Computed values

rVV10 predicts that C4H6S (No. 15) has a formation energy of -0.02 eV per atom.
PBEsol predicts that Ag2 Co1 Cu3 Sn2 (No. 6) (pressurized to 4 GPa) has a volume of 14.5 Å³ per atom.
HSE06 gives Au1 Ca1 P1 (No. 119) a formation energy of -0.83 eV per atom.
B3PW91 predicts that Cd1 O3 Zr1 (No. 62) has a calculated band gap of 4.51 eV.